Calculated properties

We ran TASK on Hf-site Ga near the a-HfO2/a-InGaZn4O7 interface (interface 2, depth 1.2 Å into a-HfO2, 6 oxygen neighbors) (remark: one site in one model; shallow levels aren't counted) and found that its stable charge state at the VBM of amorphous InGaZn4O7 is 1 e and its most stable charge state when E_F lies at the CBM of a-InGaZn4O7 is -1 e.